Calculated properties

[DFT (r2SCAN)] CuHf (P4/nmm, No. 129): volume = 16.7 A^3/atom